Computed values

compound & symmetry & method & calculated fundamental gap from G0W0 without electron–hole interaction [eV] \\
\hline
TlInCl2 & P21/m & G0W0@r2SCAN, before the exciton & 2.95 \\
BaK₂Br₄ & I4̄2d, tetragonal & G0W0@r2SCAN, before the exciton & 7.15 \\
inverse perovskite BaLiH₃ & - & G0W0@r2SCAN, before the exciton & 4.26 \\
RbIO₃ & R3m, rhombohedral & G0W0@r2SCAN, before the exciton & 5.11 \\
HfSrSeS₂ & Pnma, orthorhombic & G0W0@r2SCAN, before the exciton & 1.56 \\
VLaO₄ & P2₁/c, monoclinic & G0W0@r2SCAN, before the exciton & 5.71 \\
OsYNaH₆ & F4̄3m, cubic & G0W0@r2SCAN, before the exciton & 4.38 \\
inverse perovskite SrLiH₃ & Pm3̄m, cubic & G0W0@r2SCAN, before the exciton & 3.94 \\
ScBiBa₂O₆ & Fm3̄m, cubic & G0W0@r2SCAN, before the exciton & 3.83 \\
beta-SeO₂ & - & G0W0@r2SCAN, before the exciton & 5.92 \\
Si₇AsH₇ & P1, triclinic & G0W0@r2SCAN, before the exciton & 3.24 \\
K2HfAs2O6 & R-3m & G0W0@r2SCAN, before the exciton & 5.91 \\
CdOHBr & R3m, rhombohedral & G0W0@r2SCAN, before the exciton & 3.78 \\
Mo₂AlKO₈ & P3̄m1, trigonal & G0W0@r2SCAN, before the exciton & 6.78 \\
ThLi₂N₂ & P3̄m1, trigonal & G0W0@r2SCAN, before the exciton & 3.41 \\
(NH4)3Si4H8Cl3 & P2 & G0W0@r2SCAN, before the exciton & 5.01 \\
ThTeO₅ & C2/c, monoclinic & G0W0@r2SCAN, before the exciton & 4.57 \\
CsF₃ & R3̄m, rhombohedral & G0W0@r2SCAN, before the exciton & 6.41 \\